Simulation summary

Crystal; Case; Theory; Remark; Total electron-impact ionization cross section at 10 eV [Å²]; Total electron-impact ionization cross section at 12 eV [Å²]; Total electron-impact ionization cross section at 15 eV [Å²]; Total electron-impact ionization cross section at 20 eV [Å²]; Total electron-impact ionization cross section at 30 eV [Å²]; Total electron-impact ionization cross section at 50 eV [Å²]
gaseous SnHMe; name: hydrido(methyl)tin; binary-encounter-Bethe (BEB) theory on Hartree-Fock orbitals with an ωB97M-V threshold; not checked against measurements; 0.531; 1.34; 2.50; 4.55; 6.90; 8.20
gaseous Hf(CH2tBu)Cl3; name: trichloro(neopentyl)hafnium; binary-encounter-Bethe (BEB) theory on Hartree-Fock orbitals with an ωB97M-V threshold; "not checked against measurements; Hartree-Fock's electronic state may differ from DFT's"; 0.0368; 0.314; 2.26; 8.28; 16.7; 23.7
gaseous BMe2(StBu); name: (tert-butanethiolato)dimethylborane; binary-encounter-Bethe (BEB) theory on Hartree-Fock orbitals with an ωB97M-V threshold; not checked against measurements; 0.177; 0.779; 2.52; 7.45; 14.6; 20.5
gaseous Ta(NtBu)Br2; name: dibromo(tert-butylimido)tantalum; binary-encounter-Bethe (BEB) theory on Hartree-Fock orbitals with an ωB97M-V threshold; "not checked against measurements; Hartree-Fock's electronic state may differ from DFT's"; 0.229; 0.827; 3.68; 9.46; 17.1; 23.0
gaseous GeMe3(NSi2H6); name: (disilylamino)trimethylgermane; binary-encounter-Bethe (BEB) theory on Hartree-Fock orbitals with an ωB97M-V threshold; not checked against measurements; 0.166; 0.570; 2.53; 7.75; 15.2; 20.8
gaseous Mo(CO)5(N2); name: pentacarbonyl(dinitrogen)molybdenum; binary-encounter-Bethe (BEB) theory on Hartree-Fock orbitals with an ωB97M-V threshold; "not checked against measurements; its ionization threshold is unsure; Hartree-Fock's electronic state may differ from DFT's"; 0.859; 1.84; 3.06; 5.68; 11.9; 17.9
gaseous GaH3(NCMe); name: (acetonitrile)trihydridogallium; binary-encounter-Bethe (BEB) theory on Hartree-Fock orbitals with an ωB97M-V threshold; not checked against measurements; 0.0879; 0.814; 1.91; 4.00; 7.16; 9.74
gaseous CHBr; name: bromomethylene; binary-encounter-Bethe (BEB) theory on Hartree-Fock orbitals with an ωB97M-V threshold; "not checked against measurements; a ground state's spin is unsure"; 0.0625; 0.384; 1.23; 2.78; 4.70; 6.14
gaseous Ga(O)Me; name: methyloxogallium; binary-encounter-Bethe (BEB) theory on Hartree-Fock orbitals with an ωB97M-V threshold; not checked against measurements; 0.115; 0.565; 1.37; 2.95; 5.18; 7.17
gaseous CH2Br; name: bromomethyl radical; binary-encounter-Bethe (BEB) theory on Hartree-Fock orbitals with an ωB97M-V threshold; not checked against measurements; 0.137; 0.461; 1.35; 2.93; 4.99; 6.53
gaseous LaI3; name: lanthanum triiodide; binary-encounter-Bethe (BEB) theory on Hartree-Fock orbitals with an ωB97M-V threshold; "not checked against measurements; Hartree-Fock's electronic state may differ from DFT's"; 0.0934; 2.42; 6.95; 12.3; 17.7; 20.6
gaseous IrCl(OH); name: chloro(hydroxo)iridium; binary-encounter-Bethe (BEB) theory on Hartree-Fock orbitals with an ωB97M-V threshold; "not checked against measurements; its ionization threshold is unsure; Hartree-Fock's electronic state may differ from DFT's"; 0.0161; 0.168; 1.09; 3.22; 6.27; 8.89
gaseous SiCl3(StBu); name: (tert-butanethiolato)trichlorosilane; binary-encounter-Bethe (BEB) theory on Hartree-Fock orbitals with an ωB97M-V threshold; not checked against measurements; 0.108; 0.520; 2.57; 8.29; 16.6; 23.5
gaseous AlMe2(NEtMe); name: (ethylmethylamido)dimethylaluminium; binary-encounter-Bethe (BEB) theory on Hartree-Fock orbitals with an ωB97M-V threshold; not checked against measurements; 0.378; 0.936; 2.53; 6.98; 13.3; 18.4
gaseous Ge(O)Me; name: methyloxogermanium; binary-encounter-Bethe (BEB) theory on Hartree-Fock orbitals with an ωB97M-V threshold; "not checked against measurements; its ionization threshold is unsure"; 0.172; 0.580; 1.25; 2.84; 5.17; 7.03
gaseous AlBr; name: aluminium monobromide; binary-encounter-Bethe (BEB) theory on Hartree-Fock orbitals with an ωB97M-V threshold; not checked against measurements; 0.240; 0.977; 2.55; 4.69; 6.81; 7.83
gaseous InCl(NEt2); name: chloro(diethylamido)indium; binary-encounter-Bethe (BEB) theory on Hartree-Fock orbitals with an ωB97M-V threshold; not checked against measurements; 0.444; 1.25; 3.28; 7.51; 13.5; 18.7
gaseous Ga(O2CH); name: (formato)gallium; binary-encounter-Bethe (BEB) theory on Hartree-Fock orbitals with an ωB97M-V threshold; not checked against measurements; 0.0617; 0.373; 1.00; 2.32; 4.48; 6.54
gaseous Sn(SiH3)2; name: bis(silyl)tin; binary-encounter-Bethe (BEB) theory on Hartree-Fock orbitals with an ωB97M-V threshold; not checked against measurements; 0.882; 2.10; 4.27; 7.85; 12.1; 14.1
gaseous MgEt2; name: diethylmagnesium; binary-encounter-Bethe (BEB) theory on Hartree-Fock orbitals with an ωB97M-V threshold; not checked against measurements; 0.478; 1.26; 2.95; 6.52; 11.2; 14.6
gaseous CoF(NH2); name: amidofluorocobalt; binary-encounter-Bethe (BEB) theory on Hartree-Fock orbitals with an ωB97M-V threshold; "not checked against measurements; Hartree-Fock's electronic state may differ from DFT's"; 0.0338; 0.237; 0.620; 1.71; 3.55; 5.41
gaseous SiFClBr; name: bromochlorofluorosilyl radical; binary-encounter-Bethe (BEB) theory on Hartree-Fock orbitals with an ωB97M-V threshold; not checked against measurements; 0.0794; 0.283; 1.36; 3.67; 6.93; 9.56
gaseous InMe2(StBu); name: (tert-butanethiolato)dimethylindium; binary-encounter-Bethe (BEB) theory on Hartree-Fock orbitals with an ωB97M-V threshold; not checked against measurements; 0.477; 1.62; 3.88; 9.37; 16.9; 23.2
gaseous InS; name: indium monosulfide; binary-encounter-Bethe (BEB) theory on Hartree-Fock orbitals with an ωB97M-V threshold; not checked against measurements; 0.481; 1.69; 3.38; 5.39; 7.42; 8.73
gaseous Rh(O)H2; name: dihydridooxorhodium; binary-encounter-Bethe (BEB) theory on Hartree-Fock orbitals with an ωB97M-V threshold; "not checked against measurements; Hartree-Fock's electronic state may differ from DFT's"; 0.0220; 0.142; 0.759; 2.27; 4.45; 6.33
gaseous SiH3(NH2); name: aminosilane; binary-encounter-Bethe (BEB) theory on Hartree-Fock orbitals with an ωB97M-V threshold; not checked against measurements; 0.000703; 0.254; 0.952; 2.53; 4.86; 6.58
gaseous SMe; name: methanethiyl radical; binary-encounter-Bethe (BEB) theory on Hartree-Fock orbitals with an ωB97M-V threshold; not checked against measurements; 0.0790; 0.478; 1.27; 2.76; 4.83; 6.39